Simulation summary

formula, symmetry, case, functional, remark, result
wurtzite GaN, "P63mc, #186", "H–P complex (H_{i}–P_{N}), net magnetization 1 μB (q = 0), 0 μB (q = -1), metastable geometry for q = -1", HISS, one charge is never the lowest (negative U); such values missed their lab check, "reorganization energy in charge state 0, from the optimized geometry of charge state -1 1.15 eV; dimensionless Huang–Rhys coupling constant S for the defect relaxing in charge state 0 from its charge -1 geometry 25; ħΩ (charge 0, 0/-1 configuration coordinate) 43 meV; reorganization energy in charge state -1, from the optimized geometry of charge state 0 1.51 eV; dimensionless Huang–Rhys coupling constant S for the defect relaxing in charge state -1 from its charge 0 geometry 27; ħΩ (charge -1, 0/-1 configuration coordinate) 55 meV"
low quartz (SiO2), -, "Li–Mg complex (Li_{i}–Mg_{Si}), net magnetization 1 μB (q = +2), 2 μB (q = +1), metastable geometry for q = +1", r2SCAN, it has rearranged away from the named sites; the same atoms are lower as another defect; a lower electronic state was found; one charge would lose its carrier to a band; from an extrapolated curve; such values missed their lab check, "reorganization energy in charge state +2, from the optimized geometry of charge state +1 3.20 eV"
m-HfO2, -, "H–In complex (H_{i}–In_{Hf}), net magnetization 1 μB (q = -1), 0 μB (q = -2), metastable geometry for q = -1", DD-r2SCAN, one charge is never the lowest (negative U); the pair isn't bound at some charges; such values missed their lab check, "reorganization energy in charge state -1, from the optimized geometry of charge state -2 1.77 eV; dimensionless Huang–Rhys coupling constant S for the defect relaxing in charge state -1 from its charge -2 geometry 53; ħΩ (charge -1, -1/-2 configuration coordinate) 30 meV; reorganization energy in charge state -2, from the optimized geometry of charge state -1 2.26 eV; dimensionless Huang–Rhys coupling constant S for the defect relaxing in charge state -2 from its charge -1 geometry 55; ħΩ (charge -2, -1/-2 configuration coordinate) 39 meV"
wurtzite AlN, "P63mc, #186", "H–Zn complex (H_{i}–Zn_{Al}), net magnetization 0 μB (q = 0), 1 μB (q = -1), metastable geometry for q = 0", r2SCAN, one charge is never the lowest (negative U); such values missed their lab check, "reorganization energy in charge state 0, from the optimized geometry of charge state -1 3.94 eV"
Hf1 O4 Zr1, "Pc, #7", "H–F complex (H_{i}–F_{O}), O position, neighbour shell 1 Hf + 2 Zr averaging 2.11 Å, spin moment 1 μB at q = -1, 0 μB at q = -2", r2SCAN, one charge is never the lowest (negative U); from an extrapolated curve; such values missed their lab check, "reorganization energy in charge state -2, from the optimized geometry of charge state -1 1.97 eV"
diamond cubic Si, -, "O–Au complex (O_{i}–Au_{Si}), total magnetic moment 1 μB for q = 0 and 0 μB for q = -1", HSE06, such values missed their lab check, "reorganization energy in charge state 0, from the optimized geometry of charge state -1 0.13 eV; dimensionless Huang–Rhys coupling constant S for the defect relaxing in charge state 0 from its charge -1 geometry 7.2; ħΩ (charge 0, 0/-1 configuration coordinate) 18 meV; reorganization energy in charge state -1, from the optimized geometry of charge state 0 0.13 eV; dimensionless Huang–Rhys coupling constant S for the defect relaxing in charge state -1 from its charge 0 geometry 7.0; ħΩ (charge -1, 0/-1 configuration coordinate) 18 meV"
m-ZrO2, -, "Se-on-O substitution (Se_{O}), O sublattice position coordinated by 3 Zr atoms, mean separation 2.09 Å, total spin magnetization 0 μB (charge state +8), 1 μB (charge state +7)", DD-r2SCAN, it has rearranged away from the named sites; one charge is never the lowest (negative U); an unsure charge correction; such values missed their lab check, "reorganization energy in charge state +8, from the optimized geometry of charge state +7 2.10 eV; dimensionless Huang–Rhys coupling constant S for the defect relaxing in charge state +8 from its charge +7 geometry 53; ħΩ (charge +8, +8/+7 configuration coordinate) 37 meV; reorganization energy in charge state +7, from the optimized geometry of charge state +8 2.21 eV; dimensionless Huang–Rhys coupling constant S for the defect relaxing in charge state +7 from its charge +8 geometry 75; ħΩ (charge +7, +8/+7 configuration coordinate) 27 meV"
beta-SiC, -, "Cl-on-C substitution (Cl_{C}), total magnetic moment 0 μB for q = +3 and 1 μB for q = +2", r2SCAN, such values missed their lab check, "reorganization energy in charge state +3, from the optimized geometry of charge state +2 0.13 eV; dimensionless Huang–Rhys coupling constant S for the defect relaxing in charge state +3 from its charge +2 geometry 1.4; ħΩ (charge +3, +3/+2 configuration coordinate) 70 meV; reorganization energy in charge state +2, from the optimized geometry of charge state +3 0.13 eV; dimensionless Huang–Rhys coupling constant S for the defect relaxing in charge state +2 from its charge +3 geometry 1.4; ħΩ (charge +2, +3/+2 configuration coordinate) 68 meV"
cubic BAs, "F-43m, #216", "Ti-on-B substitution (Ti_{B}), net magnetization 0 μB (q = +1), 1 μB (q = 0), metastable geometry for q = 0", HSE06, it has rearranged away from the named sites; such values missed their lab check, "reorganization energy in charge state +1, from the optimized geometry of charge state 0 0.18 eV; dimensionless Huang–Rhys coupling constant S for the defect relaxing in charge state +1 from its charge 0 geometry 10; ħΩ (charge +1, +1/0 configuration coordinate) 19 meV; reorganization energy in charge state 0, from the optimized geometry of charge state +1 0.13 eV; dimensionless Huang–Rhys coupling constant S for the defect relaxing in charge state 0 from its charge +1 geometry 8.0; ħΩ (charge 0, +1/0 configuration coordinate) 16 meV"
alpha-Al2O3, "R-3c, #167", "F-on-O substitution (F_{O}), total magnetic moment 1 μB for q = 0 and 0 μB for q = -1", HSE06, one charge is never the lowest (negative U); it has rearranged away from the named sites; from an extrapolated curve; such values missed their lab check, "reorganization energy in charge state -1, from the optimized geometry of charge state 0 1.97 eV"
InGaZnO4, P2/m, "Ga on Zn's site next to a vacancy of Zn, with its cations ordered, net spin 1 μB at charge 0 and 0 μB at charge -1", DD-r2SCAN, one charge is never the lowest (negative U); such values missed their lab check, "reorganization energy in charge state 0, from the optimized geometry of charge state -1 1.08 eV; dimensionless Huang–Rhys coupling constant S for the defect relaxing in charge state 0 from its charge -1 geometry 31; ħΩ (charge 0, 0/-1 configuration coordinate) 30 meV; reorganization energy in charge state -1, from the optimized geometry of charge state 0 1.23 eV; dimensionless Huang–Rhys coupling constant S for the defect relaxing in charge state -1 from its charge 0 geometry 32; ħΩ (charge -1, 0/-1 configuration coordinate) 34 meV"
β-Ga2O3, "C2/m, #12", "H–Fe complex (H_{i}–Fe_{Ga}), on Ga bonded to 6 O at 2.00 Å on average, magnetization 5 μB per cell at charge +1 and 4 μB per cell at charge 0, not the lowest-energy form at charge +1", DD-r2SCAN, such values missed their lab check, "reorganization energy in charge state +1, from the optimized geometry of charge state 0 1.08 eV; dimensionless Huang–Rhys coupling constant S for the defect relaxing in charge state +1 from its charge 0 geometry 21; ħΩ (charge +1, +1/0 configuration coordinate) 46 meV; reorganization energy in charge state 0, from the optimized geometry of charge state +1 1.04 eV; dimensionless Huang–Rhys coupling constant S for the defect relaxing in charge state 0 from its charge +1 geometry 21; ħΩ (charge 0, +1/0 configuration coordinate) 42 meV"
rutile (TiO2), -, "Au-on-Ti substitution (Au_{Ti}), net spin moment of 1 μB for the 0 charge state and 0 μB for the -1, metastable (not ground-state) structure at 0 and -1", HSE06, one charge is never the lowest (negative U); depends on the cell's size; a lower state was found; such values missed their lab check, "reorganization energy in charge state 0, from the optimized geometry of charge state -1 1.06 eV; dimensionless Huang–Rhys coupling constant S for the defect relaxing in charge state 0 from its charge -1 geometry 31; ħΩ (charge 0, 0/-1 configuration coordinate) 28 meV; reorganization energy in charge state -1, from the optimized geometry of charge state 0 1.10 eV; dimensionless Huang–Rhys coupling constant S for the defect relaxing in charge state -1 from its charge 0 geometry 34; ħΩ (charge -1, 0/-1 configuration coordinate) 27 meV"
diamond-cubic Ge, -, "P–Bi complex (P_{Ge}–Bi_{Ge}), total magnetic moment 0 μB for q = +2 and 1 μB for q = +1", DD-r2SCAN, one charge is never the lowest (negative U); the pair isn't bound at some charges; such values missed their lab check, "reorganization energy in charge state +2, from the optimized geometry of charge state +1 0.21 eV; dimensionless Huang–Rhys coupling constant S for the defect relaxing in charge state +2 from its charge +1 geometry 14; ħΩ (charge +2, +2/+1 configuration coordinate) 15 meV; ħΩ (charge +1, +2/+1 configuration coordinate) 11 meV"
rhombohedral perovskite LaAlO3, -, "N-on-O substitution (N_{O}), total magnetic moment 2 μB for q = +1 and 1 μB for q = 0", r2SCAN, one charge is never the lowest (negative U); the spin is unsure; such values missed their lab check, "reorganization energy in charge state +1, from the optimized geometry of charge state 0 0.75 eV; dimensionless Huang–Rhys coupling constant S for the defect relaxing in charge state +1 from its charge 0 geometry 20; ħΩ (charge +1, +1/0 configuration coordinate) 27 meV; reorganization energy in charge state 0, from the optimized geometry of charge state +1 0.90 eV; dimensionless Huang–Rhys coupling constant S for the defect relaxing in charge state 0 from its charge +1 geometry 23; ħΩ (charge 0, +1/0 configuration coordinate) 30 meV"
bixbyite Y2O3, -, "Zr-on-Y substitution (Zr_{Y}), on Y bonded to 6 O at 2.28 Å on average, magnetization 1 μB per cell at charge 0 and 0 μB per cell at charge -1, not the lowest-energy form at charge -1", r2SCAN, from an extrapolated curve; such values missed their lab check, "reorganization energy in charge state -1, from the optimized geometry of charge state 0 0.77 eV; dimensionless Huang–Rhys coupling constant S for the defect relaxing in charge state -1 from its charge 0 geometry 21"
beta-Si3N4, P63/m, "vacancy of N next to interstitial H, on the N site with 3 Si neighbours at a mean 1.74 Å, net spin 1 μB at charge -1 and 0 μB at charge -2, in a metastable form at charge -1", HISS, one charge is never the lowest (negative U); such values missed their lab check, "reorganization energy in charge state -1, from the optimized geometry of charge state -2 1.08 eV; dimensionless Huang–Rhys coupling constant S for the defect relaxing in charge state -1 from its charge -2 geometry 21; ħΩ (charge -1, -1/-2 configuration coordinate) 46 meV; reorganization energy in charge state -2, from the optimized geometry of charge state -1 1.14 eV; dimensionless Huang–Rhys coupling constant S for the defect relaxing in charge state -2 from its charge -1 geometry 19; ħΩ (charge -2, -1/-2 configuration coordinate) 53 meV"